First-principles data

Compound, Space group, System, Theory, Remark, Isotropic ²⁷Al HFCC [MHz], ²⁷Al dipolar hyperfine coupling b (A∥ = a_iso + 2b) [MHz]
wurtzite AlN, "P6_3mc, No. 186", "Al-site Li complexed with Al-site Ga (Li_Al–Ga_Al), charge 0, spin 1, about Cs symmetry, nucleus: Al with 4 N at 1.87 to 1.92 Å, 1.92 Å from the atom with the most spin", HSE06 hybrid DFT, the isotropic part lacks core polarization, -11.9, 0.63
alpha-Al2O3, "R-3c, No. 167", "Al-site Ga complexed with Al-site C (Ga_Al–C_Al), charge +2, spin 1/2, about C1 symmetry, nucleus: Al with 6 O at 1.83 to 1.97 Å, 1.86 Å from the atom with the most spin", PBEsol on HSE06 geometries, the isotropic part lacks core polarization, -19.9, 0.80